With PBE, we obtain for S4SnV (space group Cmmm, orthorhombic) (remark: doubtful: it includes the strain energy of another functional's geometry) a formation energy per atom of -0.42 eV per atom.